- Te [C2/m, #12]: WC (remark: doubtful: it relaxed to a cell whose proportions differ from the given one's by over 8%) density of electronic states g(E) within roughly 0.2 eV on either side of the Fermi level 0.553 states/eV per atom, mean magnitude of the group velocity on the Fermi surface 9.323 10⁵ m/s
- Cl1 Cu1 P1 Sc1 [R3m, #160]: PBE+D3(BJ) (remark: doubtful) density of electronic states g(E) within roughly 0.2 eV on either side of the Fermi level 0.662 states/eV per atom
- V4GeSn3 [P2/m]: r2SCAN (remark: doubtful) density of electronic states g(E) within roughly 0.2 eV on either side of the Fermi level 0.794 states/eV per atom, spin polarization near E_F 5.72 %, maximum spin magnetic moment on a single atom 1.837 μ_B
- N5 Ta4 W1 [P-6m2, #187]: LAK density of electronic states g(E) within roughly 0.2 eV on either side of the Fermi level 0.219 states/eV per atom